r²SCAN ΔSCF on r²SCAN+rVV10 geometries run on bare Ru(0001), Cl atom (in Cl4Mo; bonded to Mo, and to 2 Ru of the surface; one of 2 alike) of the adsorbed product of the step MoCl5 → MoCl4* + Cl*, coverage 0.99 per nm² (remark: not checked against measurements; the product may have lower forms) finished: core-level Cl 2p3/2 binding-energy shift (relative to Cl bonded to H in gaseous HCl, after adding the adsorbate-free surface's work function) = -3.33 eV, initial-state part of the Cl 2p3/2 shift (relative to Cl bonded to H in gaseous HCl, after adding the adsorbate-free surface's work function) = 0.99 eV, final-state (screening) part of the Cl 2p3/2 shift (relative to Cl bonded to H in gaseous HCl, after adding the adsorbate-free surface's work function) = -4.32 eV
rev-vdW-DF2 run on Co(iPr-amd) adsorbed on Co(0001), iPr-amd: N,N'-diisopropylacetamidinate finished: net Bader charge on the adsorbate = -0.16 e, work function change on adsorption (one adsorbate per 1.33 nm²) = -1.42 eV, highest harmonic wavenumber of the adsorbate = 3057 cm-1
transition-state theory on r²SCAN+rVV10 run on bare Cu(111), reaction [C4H6O2]H* + RuO4 → [C4H6O2]ORuO2(OH)* at a full inhibitor layer of butanoic acid (bound by nPrCOOH → C4H7O2* + ½ H2; 6.1 per nm²), 1.48 nm² cell, gas at 10 Pa (remark: not checked against measurements; an unconfirmed saddle; the adsorbed precursor is ionized, so this holds only at about one per cell; with estimated vibrations) finished: Arrhenius activation energy of the reaction from the adsorbed state (250 °C) = 1.26 eV, log10 of the prefactor of the reaction from the adsorbed state in s⁻¹ (250 °C) = 11.6, log10 of the rate constant of the reaction from the adsorbed state in s⁻¹ (250 °C) = -0.6
harmonic transition-state theory on r²SCAN+rVV10//rev-vdW-DF2 run on Al(CH3)3Cl* → Al(CH3)2Cl* + CH3* on Al/Rh-terminated RhAl(110) (remark: the same calculation in rev-vdW-DF2 missed its lab check on barriers; a pose with a barely broken bond is lower) finished: log10 of the forward rate constant in s⁻¹ (200 °C) = 10.4, log10 of the forward rate constant in s⁻¹ (300 °C) = 10.8, log10 of the forward rate constant in s⁻¹ (400 °C) = 11.0